{"formula": "Q³ α-cristobalite SiO2(101) surface (4.9 SiOH nm⁻²)", "case": "band of the rock of CH3 bonded to C (mixed with the rock of CH2 bonded to C and N; the 3rd highest in wavenumber of 3 such; one mode per cell) at the reacting site after the step O-H* + Hf(NEtMe)4 → O-Hf(NEtMe)3* + HNEtMe, 1.6 nm² cell", "xc": "r2SCAN+rVV10", "remark": "such values missed their lab check in r2SCAN+rVV10; the product may have lower forms", "harm. freq. [cm⁻¹]": 795, "harmonic wavenumber ν̃ of the deuterated analogue (D instead of H) [cm⁻¹]": 588}